| compound | symmetry | method | remark | mixing enthalpy with respect to F222 TiNbSi4 and F222 ZrNbSi4 [meV atom⁻¹] |
|---|---|---|---|---|
| ZrTiNb2Si8 | C222 | DFT-LDA | doubtful: it includes the strain energy of another functional's geometry | 2.512 |